ordered In0.5Al0.5S [I4/mcm, No. 140]; rev-vdW-DF2; volume per atom 22.9 Å3/atom
Zr2Si3Te [Cmcm, No. 63]; r2SCAN+rVV10; volume per atom 19.5 Å3/atom